RPBE on r2SCAN geometries run on B on Mo's site in amorphous MoN, mean over sites (remark: not checked against measurements; a learned potential made the glass; other atoms move most in some hops; some hops don't start from their lowest state; the glass settled further at some sites; sites were chosen for an easy hop of the host's atom) finished: vacancy-mediated migration barrier into an adjacent Mo vacancy = 0.64 eV